| Crystal | Symmetry | Functional | Bulk modulus K [GPa] |
|---|---|---|---|
| orthorhombic CaLaNi2Si4 | Amm2 | r2SCAN meta-GGA | 107 |